Computed values

Formula	Symmetry	System	Method	E_vac − E_F [eV]
cubic Au-Zr-Al compound Au2ZrAl	Fm-3m	(1 1 0)-oriented surface	r²SCAN+rVV10	4.6
beta-MoB2	-	(01-15)-oriented surface	r²SCAN+rVV10	4.5